Calculations on a nitrogen–tantalum defect pair (N_{O}–Ta_{Zr}) in baddeleyite (O2Zr) (charge -1, spin 1/2, on the O site with 4 Zr at a mean 2.21 Å, about C1 symmetry, nucleus: Zr with 6 O at 2.08 to 2.29 Å and 1 N at 2.12 Å, 3.93 Å from the atom with the most spin) with DD-PBE0 on HSE06 geometries (remark: not checked against measurements; the sign means little, as η is near 1) yield a quadrupolar coupling constant of ⁹¹Zr of 30.3 MHz.